When La5P4Sb (C2/m, #12) is calculated with DFT-PBEsol, the average distance d_avg from P to the 6 nearest atoms is 3.007 angstrom.